DFT results

SiGe in P$\bar{6}$m2, #187, under biaxial strain of +1.6% in the (10$\bar{1}$0) plane
functional: CHGNet 0.3.0 (machine-learned potential)
elastic strain energy: 2.667 meV/atom
mean in-plane normal stress in the tension-positive convention: 1.198 GPa

Zn$_{3}$TlPAs$_{2}$ in P$\bar{6}$m2, #187, under biaxial strain of -1% in the (0001) plane
functional: PET-OMat-S (machine-learned potential)
elastic strain energy: 1.372 meV/atom
mean in-plane normal stress in the tension-positive convention: -0.997 GPa

GeHf5N8 in I-4, -1% biaxial strain in the (001) plane
functional: PET-OMat-S (machine-learned potential)
elastic strain energy: 2.059 meV/atom
mean in-plane normal stress in the tension-positive convention: -2.268 GPa

NbP in I41md, -1% biaxial strain in the (001) plane
functional: MACE-MPA-0 (machine-learned potential)
elastic strain energy: 4.016 meV/atom
mean in-plane normal stress in the tension-positive convention: -4.213 GPa